{"compound": "4H-SiC", "space_group": "P63mc", "system": "B on C's site next to Mg on Si's site, in its lowest form at each charge", "method": "DD-r2SCAN", "remark": "not checked against measurements", "lowest of the three principal elastic dipole components, charge -2, Fermi level pinned to the VBM (positive = lattice dilation) [eV]": 15.5, "P2 (principal elastic dipole components ordered P1 ≤ P2 ≤ P3, positive = expansive), q = -2, EF = E_VBM [eV]": 19.9, "largest eigenvalue of the defect force-dipole tensor at charge -2, with the Fermi level at the valence band edge (positive when the defect expands the lattice) [eV]": 19.9}
{"compound": "corundum (Al2O3)", "system": "defect pair of a Ge-for-Al substitution and a Zn-for-Al substitution, in its lowest form at each charge", "method": "DD-r2SCAN", "remark": "not checked against measurements", "lowest eigenvalue of the elastic dipole tensor in charge state 0 (positive for lattice expansion) [eV]": 8.6, "intermediate eigenvalue of the elastic dipole tensor in charge state 0 (positive for lattice expansion) [eV]": 11.0, "largest eigenvalue of the defect force-dipole tensor at charge 0 (positive when the defect expands the lattice) [eV]": 11.0}